First-principles data

Calculations on Na2WO4 (space group Fd-3m) with HSE06 yield a computed minimum direct band gap of 6.71 eV, a ρ_calc of 5.10 g/cm3 and a ΔE vs. competing phases of -80 meV/atom.
With r2SCAN+rVV10, we obtain for CsVBr3 (space group Pm-3m) a modulus of elasticity in shear of 22.1 GPa and an E of 54 GPa.
Calculations on SO3Cl5P (space group #8) with r2SCAN+D4 yield a ρ_calc of 1.72 g/cm3 and a ΔE vs. competing phases of 175 meV/atom.
With r²SCAN, we obtain for Cs2TlAlF6 (cesium thallium aluminum fluoride) (space group #225) a ρ_calc of 5.49 g/cm3, a ΔE vs. competing phases of -24 meV/atom and an atomisation energy per atom of 4.44 eV/atom.
Calculations on normal spinel In2MgS4 with r2SCAN+rVV10 yield a ρ_calc of 4.07 g/cm3, a ΔE vs. competing phases of -18 meV/atom and an atomisation energy per atom of 3.83 eV/atom. When it is measured, the density is 4.132 g/cm³ (spinel, X-ray density).
With r2SCAN+rVV10, we obtain for PbCdPo2 (space group #19) a net magnetic moment μ of 0.00 Bohr magnetons per atom.
With PBE, we obtain for BeIn2Te4 (beryllium indium telluride) (space group #121) a cell volume per atom of 37.7 Å³/atom.
Calculations on Cs2SrSn4 intermetallic (space group #63) with r²SCAN yield a ρ_calc of 3.99 g/cm3 and an atomisation energy per atom of 2.69 eV/atom.